crystal	space group	case	functional	remark	result
LiC2HO2 (010) surface	P-1	9.4-Å-thick slab	r²SCAN+rVV10	-	electron affinity (EA) 3.20 eV
Ru-Pt compound Ru5Pt4	I4/mmm	(100) facet, 8.1-Å-thick slab	r²SCAN+SOC	-	computed bandgap energy 0.00 eV
Ca2Mn2O2SSe	P1	neutral manganese monovacancy (9-fold site), simulation box of 32 atoms	HSE06 hybrid DFT	-	computed widest band gap in the vicinity of the Fermi level 1.368 eV; computed HOMO-LUMO energy gap ΔEHL 1.127 eV; total magnetic moment per cell 3 μB; largest on-site spin moment 4.133 μB
zirconium monotelluride	-	neutral antisite zirconium on the tellurium sublattice in a sheet, simulation box of 36 atoms	r²SCAN+D3(BJ)-ATM	doubtful	work function φ 3.81 eV
HgZn2SSe2	Cm	(010) surface, 8.0 Å film	Stillinger-Weber (force field)	-	E_surf 0.83 J/m^2
Mg2GeSi2O8 (001) surface	C2/m	22.9-Å-thick slab	optB88-vdW	-	electron affinity (EA) 4.25 eV
scandium selenide (Sc2Se)	P-3m1	neutral interstitial oxygen atom, vs. pure elements, 27 atoms/cell	DFT (PBEsol)	-	formation energy E_f -5.73 eV
Ta3Mo	P-1	neutral Ta vacancy (site 3 of 3), 32-atom cell, Ta-rich	r2SCAN meta-GGA	-	formation energy E_f 3.40 eV
ordered Cd0.25Zn0.125Hg0.625S0.25Te0.75	Cm	-	SOGGA11	-	formation energy -0.34 eV/atom
V-Rh-Ga compound V6RhGa	Pm-3	iron replacing rhodium, 1 in every 4 substituted	TM	-	DOS near EF (about ±0.4 eV) 1.040 states/eV per atom
beta-rubidium silanide (010) surface	-	13.4-Å-thick slab	PET-OMAD-S (machine-learned potential)	-	E_surf 0.16 J/m^2
nickel gallium antimonide (Ni5Ga2Sb)	I4/mmm	(100) facet, 5.6-Å-thick slab	HSE06 hybrid DFT	-	computed bandgap energy 0.00 eV
eta-Ti4Cu2O	-	-	r²SCAN+D3(BJ)	-	DOS near EF (about ±0.4 eV) 0.624 states/eV per atom; spin polarization near the Fermi level -21.24 %; largest on-site spin moment 0.404 μB
Fe2CoGe	F-43m	-	PET-OMat-S (machine-learned potential)	-	G_Hill 84.34 GPa; E_Hill 221.8 GPa; elastic modulus C11 264.2 GPa; elastic modulus C12 167.0 GPa; elastic modulus C44 121.9 GPa; Poisson's ratio (Voigt–Reuss–Hill average) 0.315
Ni-Cu-Al compound NiCuAl4	P-3m1	-	rVV10	-	DOS near EF (about ±0.4 eV) 0.394 states/eV per atom
ordered W0.5Mo0.5S1.5Se0.5	Pmc21	two-dimensional crystal, 3-layer-thick film	rVV10	doubtful	valence band maximum below the vacuum level 5.78 eV